Simulation summary

At the r²SCAN on HSE06 geometries level, the point defect Y_C in C in Fd-3m (q = +2, S = 3/2, approximately C_3v symmetry) (remark: the ground state is unsure) shows an integrated spin density summed over all C sites of 2.72 electrons and an integrated spin density summed over all Y sites of 0.28 electrons.
According to DD-PBE0 on HSE06 geometries, a nearest-neighbor C_i–C_Si pair in 4H-SiC in P6_3mc (4H, Si(k) site, q = -1, S = 1/2, approx. Cs symmetry) has an integrated spin density summed over all C sites of 0.77 electrons and an integrated spin density summed over all Si sites of 0.23 electrons.